DFT results

[r²SCAN+rVV10] SiO2 in non-crystalline form, reaction Si-O + NH3 → Si-NH2 + H-O of one molecule with one Si-O bond, at one 1.65 Å bond picked for a low transition state and for a low product, with the attacked Si bonded to 4 O, and the leaving O to 2 Si at an angle of 157° to the bond, in the product (remark: a learned potential made the glass): distance from the attacked Si to the leaving O = 2.94 Å, distance from the attacked Si to the molecule's N = 1.73 Å, distance from the molecule's N to the transferred H = 1.61 Å, distance from the leaving O to the transferred H = 1.00 Å